[HSE06] tetragonal Y₂TiPd₉ [P4/mmm], neutral interstitial yttrium, 24-atom supercell, elemental reference states (remark: doubtful: it includes the strain energy of another functional's geometry): formation enthalpy = 5.59 eV
[r2SCAN] monoclinic Y₂SiMoO₈ [C2], neutral molybdenum on the yttrium site (site 1 of 2), 24-atom supercell, elemental reference states: formation enthalpy = 7.01 eV
[PBEsol] orthorhombic LaZn₄ [Cmcm], neutral lanthanum vacancy, 30-site supercell, μ_Zn at the Zn-rich limit: formation enthalpy = 2.20 eV
[SevenNet-l3i5 (machine-learned potential)] orthorhombic Cd₄Zn₃Te₇ [Imm2], neutral cadmium vacancy (site 3 of 4), 28-atom supercell, elemental reference states: formation enthalpy = 1.62 eV